r²SCAN gives a neutral v_Sn center in DyCuSn (space group No. 186) (Sn-rich) a formation energy without structural relaxation of 3.98 eV.
r2SCAN+U predicts that PuV3O9 (space group No. 15) has an E above hull of 35 meV/atom.
r²SCAN predicts that Na2Li2IrO4 (space group No. 12) has a calculated electronic band gap Eg with SOC included of 0.38 eV.
r²SCAN predicts that La2PdAuGe2 (space group P-6m2) has an Au-site Vzz of 34.0 ×10²¹ V/m², a η of the EFG at Au of 0.00, an Au quadrupolar coupling constant CQ (absolute value) of 450 MHz and a highest NQR transition frequency for Au of 225 MHz.
GW (G0W0 from r2SCAN) predicts that Cu2GaAlSe2S2 (space group No. 5) has a calculated energy gap of 2.2 eV.
r2SCAN+U+rVV10 predicts that InSnVF6 (space group No. 1) has a per-axis rms displacement of In atoms from equilibrium at 298 K of 0.154 angstrom, a per-axis rms displacement of Sn atoms from equilibrium at 298 K of 0.137 angstrom, a per-axis rms displacement of V atoms from equilibrium at 298 K of 0.123 angstrom and a per-axis rms displacement of F atoms from equilibrium at 298 K of 0.160 angstrom.
r2SCAN+U gives Fe2TiO4 (space group Imma) a spin magnetic moment of Fe of 3.41 Bohr magnetons. In the lab, Fe2TiO4 (phase not stated) shows an ordered moment of 4.2 μB (for Fe, 4.2 K).
r²SCAN gives AgAu2Zn3 (space group No. 65) an Au-site Vzz of 2.96 ×10²¹ V/m², a η of the EFG at Au of 0.07, an Au quadrupolar coupling constant CQ (absolute value) of 39.2 MHz and a highest NQR transition frequency for Au of 19.6 MHz.
r2SCAN with HSE06 band edges predicts that Ni2In on AlGaN2(0001) (remark: this method failed its lab check) has an n-type Schottky barrier height of 1.72 eV and a p-type Schottky barrier height of 2.47 eV.
r²SCAN gives recoil-free γ-ray resonance absorption by iridium-193 in RbTlIrF6 (space group No. 163) an electric quadrupole splitting at the iridium nucleus of -7.02 mm/s, an Ir-site Vzz of -44.8 ×10²¹ V/m² and a η of the EFG at Ir of 0.31.
r²SCAN predicts that ScHfAu2Ga2 (space group No. 187) has an Au-site Vzz of 19.4 ×10²¹ V/m², a η of the EFG at Au of 0.00, an Au quadrupolar coupling constant CQ (absolute value) of 256 MHz and a highest NQR transition frequency for Au of 128 MHz.
r²SCAN predicts that amorphous Fe-Si-B-Nb (18 at.% Si, 12 at.% B and 7 at.% Nb, balance Fe) (remark: a learned potential made the glass; the density missed its lab check) has a Young's modulus E of 143.538 GPa, a mean coordination by solid-angle shells of 12.005 and a mean bond length by solid-angle shells of 2.527 Å.
r2SCAN with HSE06 band edges predicts that a Cl_O center in Mg2SiO4 (space group No. 227) (under the most favorable growth conditions for the defect) has an energy of formation for net charge +1 with the electron chemical potential at the VBM of -0.96 eV and an energy of formation for net charge -1 with the electron chemical potential at the VBM of 10.29 eV.
r2SCAN+rVV10 with HSE06 band edges predicts that a tetragonal Fe2B(101)/rhombohedral GeTe(11-20) stack (remark: this method failed a lab check: a barrier's change between two metals on one substrate) has a p-type Schottky barrier height of -0.02 eV.
r²SCAN gives La3CuAu2 (space group Cmmm) an Au-site Vzz of 2.46 ×10²¹ V/m² and a η of the EFG at Au of 0.33.
r2SCAN+rVV10 gives K6OBr3 (space group No. 167) a net spin moment of 0.0 Bohr magnetons per atom.